Relaxed structures from a DFT study of Fe on Al's site at the Al core of the 30° Shockley partial in AlAs (F-43m)

They can include metastable forms and reference structures, such as a clean host or a free molecule. Learned potentials proposed many of the starting structures, and made any amorphous part.

The defect in the dipole's cell (Al287As288Fe, charge +3, net moment 4 μB), relaxed in r2SCAN:
576
Lattice="21.4726 -19.6914 0.9582 20.3661 19.6914 -0.876 0 0 16.0645" pbc="T T T"
As 12.513 9.409 -0.37
Al 14.847 10.222 -0.261
Al 28.767 10.239 -0.32
As 14.872 12.694 -0.251
As 17.217 6.141 -0.2
As 24.182 6.136 -0.159
Al 19.538 6.953 -0.164
Al 26.483 6.967 -0.21
As 19.512 9.411 -0.191
As 26.462 9.414 -0.231
Al 21.83 10.225 -0.183
As 21.833 12.684 -0.16
Al 17.208 13.504 -0.176
Al 24.147 13.501 -0.187
As 21.942 2.856 -0.07
Al 17.286 3.686 -0.127
Al 24.24 3.684 -0.085
As 17.27 15.97 -0.105
As 24.169 15.958 -0.118
Al 19.609 16.804 -0.073
Al 15.243 0.415 0.046
As 12.998 -0.461 0.127
As 19.772 -0.415 0.064
As 26.775 -0.418 0.116
Al 22.077 0.402 0.061
Al 29.053 0.475 0.135
As 24.591 -3.692 0.222
Al 19.906 -2.869 0.177
Al 13.019 -2.923 0.277
Al 26.91 -2.881 0.274
As 29.338 -6.968 0.402
As 31.69 -3.616 0.428
Al 10.745 -6.304 0.455
Al 31.663 -6.119 0.498
As 10.781 -3.896 0.463
As 8.403 -7.015 0.583
Al 6.103 -2.903 0.698
Al 34.058 -2.852 0.768
As 6.146 -0.431 0.836
Al 3.909 0.442 0.935
As 34.229 -0.382 1.045
As 41.257 -0.421 1.023
Al 38.963 0.42 1.065
As 4.237 2.883 1.189
Al 6.599 3.68 1.264
Al 34.58 3.795 1.438
As 6.654 6.14 1.371
As 34.598 6.228 1.489
Al 9 6.92 1.558
Al 11.345 10.241 1.617
As 9.595 -0.616 1.748
As 11.442 2.815 1.665
As 32.27 3.041 1.681
As 13.707 6.134 1.714
Al 29.94 7.034 1.667
As 29.939 9.468 1.675
Al 13.765 3.674 1.79
As 27.654 6.165 1.793
Al 16.037 6.951 1.793
Al 23.017 6.954 1.848
As 16.02 9.414 1.76
As 22.99 9.408 1.824
Al 18.348 10.226 1.814
Al 25.301 10.227 1.786
As 18.363 12.689 1.834
As 25.297 12.679 1.807
As 18.459 2.861 1.906
As 25.406 2.861 1.931
Al 20.771 3.68 1.926
Al 27.683 3.717 1.874
As 20.705 6.135 1.854
Al 20.688 13.508 1.856
As 20.738 15.969 1.929
Al 23.06 16.803 1.915
Fe 32.277 0.683 2.002
Al 21.088 -15.981 2.139
As 16.315 -0.414 2.11
As 23.256 -0.424 2.08
Al 11.787 0.401 2.053
Al 18.617 0.41 2.072
Al 25.546 0.41 2.077
As 18.765 -16.814 2.166
As 21.147 -13.524 2.229
Al 23.474 -12.707 2.245
As 21.083 -3.691 2.193
Al 16.444 -2.869 2.213
Al 23.396 -2.88 2.208
As 30.191 -0.406 2.224
Al 16.549 -12.667 2.285
As 16.538 -10.22 2.319
As 23.494 -10.246 2.28
Al 18.855 -9.411 2.277
Al 25.822 -9.439 2.33
As 18.827 -6.958 2.266
As 25.814 -6.973 2.31
Al 14.185 -6.158 2.344
Al 21.143 -6.147 2.256
As 14.144 -3.703 2.305
As 28.11 -3.693 2.312
Al 28.142 -6.166 2.387
Al 9.565 -3.015 2.388
Al 30.437 -2.876 2.39
As 30.495 -10.291 2.477
Al 11.895 -9.435 2.455
As 11.883 -6.994 2.488
As 32.838 -6.964 2.528
Al 7.24 -6.206 2.604
Al 35.179 -6.177 2.704
As 7.254 -3.757 2.657
Al 7.496 0.411 2.726
As 35.236 -3.702 2.766
Al 37.593 -2.893 2.865
As 2.834 -0.424 2.95
As 37.787 -0.429 3.046
Al 0.547 0.422 2.992
Al 35.515 0.431 3.047
As 7.819 2.819 3.258
As 35.691 2.882 3.39
Al 33.436 7.019 3.518
Al 10.19 3.583 3.606
As 10.182 6.067 3.595
As 12.513 9.406 3.648
Al 31.087 3.856 3.674
As 31.104 6.273 3.663
Al 12.511 6.927 3.7
Al 28.775 10.255 3.7
As 14.946 2.855 3.839
As 17.211 6.134 3.818
Al 26.487 6.976 3.804
As 19.513 9.411 3.826
As 26.468 9.425 3.786
Al 14.846 10.223 3.756
Al 21.833 10.229 3.834
As 14.868 12.695 3.765
Al 17.204 13.503 3.842
Al 24.162 13.512 3.83
As 21.946 2.858 3.947
As 28.85 2.892 3.877
Al 17.275 3.675 3.894
Al 24.242 3.687 3.931
As 24.187 6.14 3.858
Al 19.534 6.951 3.854
As 21.844 12.69 3.856
As 17.259 15.969 3.914
As 24.215 15.975 3.897
Al 19.594 16.8 3.946
As 22.223 -16.812 4.142
As 19.805 -0.418 4.078
As 26.668 -0.436 4.125
Al 15.089 0.408 4.084
Al 22.099 0.406 4.078
Al 28.917 0.44 4.133
Al 17.635 -15.97 4.189
Al 24.558 -15.985 4.162
Al 19.999 -12.695 4.245
As 17.613 -3.693 4.218
As 24.575 -3.703 4.238
Al 19.918 -2.873 4.194
As 12.751 -0.429 4.19
As 17.678 -13.515 4.276
As 24.627 -13.527 4.256
Al 26.962 -12.719 4.327
As 20.006 -10.238 4.282
Al 15.381 -9.416 4.339
Al 22.328 -9.426 4.285
As 15.358 -6.968 4.335
As 22.308 -6.967 4.272
Al 24.63 -6.163 4.304
Al 17.667 -6.147 4.277
Al 12.96 -2.881 4.298
Al 26.891 -2.89 4.286
As 26.993 -10.252 4.351
As 13.072 -10.241 4.428
As 29.338 -6.968 4.416
As 31.697 -3.637 4.431
Al 29.327 -9.45 4.461
Al 10.69 -6.141 4.481
Al 31.667 -6.134 4.511
As 10.646 -3.654 4.494
As 8.396 -6.989 4.603
Al 6.174 -2.901 4.711
Al 34.062 -2.891 4.764
As 6.428 -0.436 4.806
Al 4.088 0.411 4.925
As 34.324 -0.423 5.038
As 41.206 -0.425 5.05
Al 32.169 0.661 5.03
Al 38.925 0.425 5.086
As 4.265 2.866 5.197
Al 6.616 3.669 5.263
Al 34.584 3.777 5.412
As 6.662 6.133 5.375
As 34.593 6.211 5.502
As 32.271 3.005 5.621
Al 9.004 6.92 5.567
Al 11.346 10.241 5.634
As 11.399 2.785 5.706
As 13.696 6.116 5.735
Al 29.94 7.029 5.691
As 29.939 9.464 5.696
Al 13.742 3.649 5.816
As 27.652 6.167 5.81
Al 16.029 6.942 5.81
As 16.016 9.407 5.776
As 22.989 9.407 5.84
Al 18.345 10.223 5.83
Al 25.299 10.223 5.803
As 18.363 12.687 5.849
As 25.292 12.674 5.829
As 18.463 2.861 5.92
Al 20.774 3.68 5.941
Al 27.68 3.72 5.869
As 20.706 6.135 5.869
Al 23.017 6.953 5.863
Al 20.688 13.508 5.87
As 20.741 15.97 5.938
Al 23.064 16.808 5.919
As 25.404 2.861 5.951
As 16.332 -0.421 6.064
As 23.247 -0.426 6.117
As 30.241 -0.386 6.101
Al 18.627 0.41 6.058
Al 25.534 0.41 6.119
As 18.755 -16.811 6.183
Al 21.08 -15.978 6.158
As 21.143 -13.521 6.246
As 21.082 -3.693 6.217
Al 16.443 -2.875 6.213
Al 23.394 -2.881 6.229
Al 16.543 -12.674 6.298
Al 23.469 -12.7 6.262
As 16.535 -10.226 6.34
As 23.493 -10.241 6.296
Al 18.852 -9.414 6.296
Al 25.822 -9.435 6.348
As 18.825 -6.96 6.289
As 25.817 -6.969 6.326
Al 14.189 -6.165 6.343
Al 21.141 -6.15 6.275
As 14.145 -3.711 6.283
As 28.115 -3.687 6.32
Al 11.662 0.387 6.272
Al 11.895 -9.442 6.435
As 11.885 -7.002 6.434
Al 28.145 -6.161 6.4
Al 30.438 -2.855 6.363
As 30.496 -10.29 6.49
As 32.838 -6.965 6.547
Al 7.235 -6.217 6.636
Al 9.538 -3.012 6.627
Al 35.179 -6.177 6.723
As 7.232 -3.773 6.713
As 35.229 -3.698 6.788
Al 37.586 -2.89 6.884
As 2.855 -0.416 6.9
Al 7.367 0.436 6.948
Al 0.559 0.422 6.968
As 37.745 -0.42 7.074
Al 35.479 0.475 7.093
As 9.542 -0.607 7.25
As 7.781 2.854 7.295
As 35.669 2.908 7.405
Al 33.437 7.028 7.527
Al 10.167 3.601 7.636
As 10.174 6.08 7.613
Al 31.095 3.78 7.657
As 31.126 6.213 7.666
Al 12.508 6.931 7.717
As 12.513 9.409 7.664
Al 28.768 10.236 7.721
As 17.216 6.141 7.833
Al 26.483 6.967 7.823
As 19.511 9.411 7.843
As 26.462 9.414 7.804
Al 14.847 10.224 7.772
As 14.871 12.697 7.782
Al 24.147 13.501 7.847
As 14.969 2.857 7.852
As 28.849 2.898 7.883
Al 17.286 3.686 7.907
Al 24.239 3.684 7.949
As 24.182 6.136 7.876
Al 19.538 6.953 7.869
Al 21.83 10.225 7.851
As 21.832 12.684 7.873
Al 17.207 13.507 7.857
As 17.265 15.975 7.928
As 24.169 15.958 7.915
As 21.942 2.855 7.966
Al 19.606 16.806 7.96
As 19.768 -0.416 8.102
As 26.759 -0.425 8.125
Al 15.243 0.415 8.081
Al 22.073 0.403 8.104
Al 29.027 0.466 8.078
As 22.228 -16.812 8.151
Al 17.63 -15.967 8.205
Al 24.565 -15.987 8.167
As 17.595 -3.687 8.236
Al 19.905 -2.87 8.211
As 12.998 -0.462 8.16
As 17.676 -13.514 8.292
As 24.63 -13.528 8.263
Al 19.998 -12.694 8.262
Al 26.967 -12.728 8.337
As 20.008 -10.238 8.298
Al 22.33 -9.424 8.302
As 22.315 -6.965 8.288
Al 24.637 -6.158 8.32
Al 17.656 -6.143 8.294
As 24.589 -3.695 8.253
Al 13.019 -2.923 8.31
Al 26.908 -2.886 8.297
As 26.995 -10.259 8.365
As 13.052 -10.22 8.443
Al 15.371 -9.412 8.355
As 15.342 -6.961 8.354
As 29.337 -6.969 8.431
As 31.682 -3.623 8.433
Al 29.328 -9.452 8.476
Al 10.745 -6.305 8.489
Al 31.663 -6.128 8.523
As 10.781 -3.896 8.496
As 8.404 -7.017 8.621
Al 6.103 -2.902 8.731
Al 34.046 -2.904 8.792
As 6.146 -0.431 8.869
Al 3.908 0.442 8.968
As 34.304 -0.426 9.075
As 41.239 -0.418 9.057
Al 38.943 0.423 9.096
As 4.236 2.883 9.222
Al 6.599 3.68 9.296
Al 34.6 3.796 9.447
As 6.653 6.141 9.403
As 34.595 6.224 9.515
Al 32.254 0.665 9.592
Al 9 6.92 9.59
Al 11.344 10.242 9.65
As 11.442 2.815 9.697
As 32.276 3.042 9.677
As 13.707 6.135 9.747
Al 29.955 7.003 9.697
As 29.946 9.443 9.708
As 9.595 -0.616 9.781
Al 13.764 3.675 9.823
As 27.66 6.16 9.824
Al 16.036 6.952 9.826
As 16.019 9.415 9.792
Al 18.347 10.227 9.846
Al 25.301 10.226 9.82
As 25.297 12.678 9.84
As 18.46 2.861 9.94
Al 27.687 3.715 9.894
As 20.705 6.135 9.887
Al 23.017 6.954 9.882
As 22.99 9.408 9.857
As 18.362 12.69 9.866
Al 20.687 13.509 9.888
Al 23.059 16.804 9.947
As 25.413 2.857 9.963
Al 20.772 3.68 9.961
As 20.737 15.97 9.96
As 16.315 -0.415 10.144
As 23.276 -0.423 10.117
Al 11.787 0.401 10.086
Al 18.617 0.41 10.109
Al 25.572 0.408 10.113
As 18.754 -16.812 10.196
Al 21.082 -15.981 10.171
As 21.087 -3.69 10.226
Al 16.443 -2.87 10.247
Al 23.401 -2.879 10.242
As 30.201 -0.412 10.157
As 21.144 -13.523 10.26
Al 16.548 -12.669 10.314
Al 23.472 -12.707 10.277
As 16.537 -10.223 10.35
As 23.494 -10.246 10.312
Al 18.854 -9.412 10.309
As 18.828 -6.958 10.298
As 25.817 -6.971 10.342
Al 21.144 -6.147 10.288
As 14.144 -3.705 10.338
As 28.115 -3.69 10.339
Al 25.822 -9.438 10.362
Al 14.185 -6.162 10.376
Al 28.145 -6.165 10.417
Al 9.565 -3.016 10.421
Al 30.445 -2.887 10.398
As 30.494 -10.29 10.509
Al 11.897 -9.444 10.485
As 11.883 -7.001 10.52
As 32.835 -6.961 10.56
Al 7.24 -6.206 10.638
Al 35.178 -6.179 10.741
As 7.254 -3.757 10.69
As 35.228 -3.7 10.807
Al 7.496 0.412 10.758
Al 37.587 -2.894 10.9
As 2.83 -0.423 10.98
Al 0.543 0.423 11.021
As 37.762 -0.425 11.086
Al 35.506 0.476 11.122
As 7.819 2.82 11.291
As 35.677 2.912 11.433
Al 10.19 3.583 11.639
As 10.181 6.068 11.627
Al 33.446 7.01 11.553
Al 31.088 3.801 11.72
As 31.125 6.225 11.696
Al 12.51 6.929 11.733
As 12.511 9.409 11.681
Al 28.778 10.246 11.728
As 17.21 6.134 11.85
Al 26.491 6.971 11.837
As 26.47 9.421 11.817
Al 14.845 10.223 11.789
As 14.867 12.696 11.801
As 14.945 2.855 11.871
As 28.849 2.892 11.911
Al 17.274 3.676 11.926
As 24.191 6.138 11.89
Al 19.533 6.951 11.886
As 19.512 9.411 11.858
Al 21.832 10.23 11.866
As 21.843 12.691 11.888
Al 17.203 13.504 11.874
Al 24.161 13.512 11.862
As 17.257 15.97 11.946
As 24.214 15.976 11.928
As 21.952 2.857 11.98
Al 24.249 3.685 11.964
Al 19.594 16.801 11.977
As 19.815 -0.417 12.111
Al 15.087 0.408 12.116
Al 22.113 0.406 12.113
Al 29.003 0.46 12.142
As 22.22 -16.811 12.173
Al 17.637 -15.963 12.224
Al 24.556 -15.984 12.194
Al 19.921 -2.872 12.226
As 12.75 -0.43 12.222
As 26.742 -0.429 12.151
As 17.677 -13.51 12.31
As 24.626 -13.526 12.288
Al 19.999 -12.692 12.278
As 20.007 -10.235 12.314
Al 22.33 -9.423 12.317
As 22.312 -6.964 12.304
Al 24.636 -6.159 12.336
Al 17.668 -6.147 12.309
As 17.615 -3.693 12.25
As 24.587 -3.696 12.27
Al 12.96 -2.882 12.33
Al 26.907 -2.889 12.319
Al 26.961 -12.718 12.359
As 26.993 -10.251 12.383
Al 15.382 -9.419 12.372
As 15.358 -6.97 12.368
As 29.337 -6.966 12.449
As 13.072 -10.249 12.46
Al 29.327 -9.449 12.494
Al 10.69 -6.144 12.512
Al 31.665 -6.131 12.544
As 10.646 -3.657 12.525
As 31.687 -3.627 12.465
As 8.397 -6.996 12.632
Al 6.173 -2.9 12.742
Al 34.052 -2.9 12.815
As 6.428 -0.435 12.836
Al 4.088 0.412 12.955
As 34.306 -0.419 13.098
As 41.204 -0.425 13.08
Al 38.924 0.429 13.122
As 4.265 2.867 13.228
Al 6.616 3.67 13.295
As 6.662 6.134 13.407
Al 34.605 3.793 13.486
As 34.598 6.223 13.546
Al 9.004 6.921 13.599
Al 32.275 0.666 13.724
As 11.399 2.785 13.738
As 32.281 3.047 13.72
Al 29.949 7.016 13.72
As 29.943 9.453 13.721
Al 11.345 10.246 13.667
Al 13.742 3.65 13.848
As 13.695 6.116 13.767
As 27.659 6.161 13.842
Al 16.028 6.941 13.842
As 16.016 9.407 13.807
Al 25.3 10.222 13.833
Al 27.688 3.716 13.922
As 20.707 6.135 13.9
Al 23.018 6.953 13.894
As 22.989 9.406 13.871
Al 18.345 10.223 13.861
As 18.363 12.687 13.88
As 25.292 12.673 13.859
Al 20.688 13.508 13.901
Al 23.064 16.808 13.949
As 18.464 2.862 13.95
As 25.414 2.857 13.983
Al 20.775 3.68 13.972
As 20.741 15.97 13.968
As 16.333 -0.421 14.094
As 23.278 -0.421 14.146
Al 18.628 0.41 14.088
Al 25.577 0.408 14.15
As 18.751 -16.809 14.217
Al 21.078 -15.977 14.19
As 21.088 -3.689 14.249
Al 16.443 -2.874 14.245
As 30.2 -0.413 14.194
As 21.143 -13.52 14.278
Al 16.55 -12.668 14.337
Al 23.469 -12.7 14.295
As 23.493 -10.24 14.328
Al 18.855 -9.411 14.329
As 18.828 -6.957 14.321
Al 21.145 -6.146 14.308
As 14.145 -3.712 14.314
Al 23.402 -2.878 14.262
Al 11.661 0.388 14.304
As 16.538 -10.221 14.374
Al 25.822 -9.435 14.381
As 25.817 -6.969 14.359
Al 14.189 -6.165 14.375
Al 28.144 -6.163 14.436
As 28.115 -3.69 14.359
Al 30.446 -2.886 14.43
As 30.495 -10.289 14.523
Al 11.896 -9.444 14.467
As 11.885 -7.004 14.465
As 32.834 -6.958 14.582
Al 7.235 -6.217 14.664
As 7.232 -3.773 14.743
Al 9.538 -3.012 14.658
Al 35.177 -6.174 14.76
As 35.227 -3.697 14.831
Al 37.586 -2.892 14.92
As 2.859 -0.416 14.929
Al 0.564 0.422 14.997
Al 7.367 0.436 14.979
As 37.763 -0.425 15.112
Al 35.497 0.457 15.186
As 9.541 -0.607 15.281
As 7.781 2.855 15.327
As 35.679 2.901 15.465
As 10.173 6.08 15.645
Al 33.437 7.038 15.574
Al 10.167 3.601 15.668
As 31.121 6.241 15.714
Al 12.508 6.931 15.748
Al 31.099 3.814 15.766
As 14.969 2.857 15.884
As 28.858 2.902 15.934
As 22.23 -16.812 16.181
Al 17.633 -15.967 16.247
Al 24.566 -15.987 16.198
As 17.679 -13.513 16.329
As 24.63 -13.528 16.295
Al 20 -12.693 16.296
As 20.01 -10.236 16.331
Al 22.332 -9.423 16.335
As 22.316 -6.964 16.321
Al 17.658 -6.141 16.326
As 17.597 -3.685 16.267
Al 26.968 -12.728 16.369
As 26.995 -10.258 16.397
Al 15.373 -9.408 16.389
As 15.344 -6.957 16.387
Al 24.638 -6.155 16.353
As 13.054 -10.211 16.478
Al 29.329 -9.451 16.509
